DFT results

1. wurtzite Zn0.67Mg0.33O with S on 8.33% of the anion sites, stress-free, one quasi-random Zn32Mg16O44S4 cell, single domain: r2SCAN+rVV10 (remark: this method missed its lab check) piezoelectric modulus d33 13.9 pm/V, piezoelectric modulus d31 -6.5 pm/V, piezoelectric modulus d15 -11.3 pm/V, d33,f (clamped film, along c) 7.13 pm/V
2. polar orthorhombic (Pca21) HfO2 with Eu on 18.8% of the cation sites and compensating vacancies on 4.69% of the O sites, stress-free, one quasi-random Hf26Eu6O61 cell, single domain, axis 1 the long one and 3 along the polarization as counted from fluorite: HSE06 hybrid DFT (remark: not checked against measurements; the polar phase is strongly distorted; a more distorted form of the stress-free polar phase is lower; functionals disagree widely) piezoelectric modulus d33 -3.8 pm/V, d33,f (clamped film, along c) -2.74 pm/V